At the DFT-r2SCAN level, AuCCrY2 (#123) shows a modulus of elasticity in shear of 63.9 GPa, an elastic modulus (E) of 159 GPa, a Poisson's ratio σ of 0.25, a ρ_calc of 7.55 g/cm3, a bulk modulus −V(∂P/∂V) of 104 GPa and a universal anisotropic index of 0.58.

At the r2SCAN+rVV10 level, Sb2SnTe4 (#63) shows a NN Sn–Te separation of 2.95 Å and a NN Sb–Te separation of 2.97 Å.